Calculated properties

the gas-phase reaction Si(NCO)4 + HF → SiF(NCO)3 + HNCO was studied in ωB97M(2)//PBE0-D3(BJ) (remark: not checked against measurements; the barrier from the reactants' complex may be much higher), where its ΔH^‡ at 298 K for one step, referenced to isolated reactants equals 94.9 kJ mol⁻¹.